Calculated properties

With rev-vdW-DF2, we obtain for Ir(EtCp)(cod) adsorbed on Ir(211) precovered with 5.5 H per nm² (1.82 nm² cell, cod: 1,5-cyclooctadiene) (remark: an adsorbate's ring lies on the surface, and has nearly left its metal) a shortest bond from adsorbate Ir to surface Ir of 2.70 Å, a smallest bond length between C of the adsorbate and Ir of the surface of 2.07 Å, a maximum C–C bond distance in the adsorbate of 1.54 Å and a maximum Ir-C bond length within the adsorbate of 2.22 Å.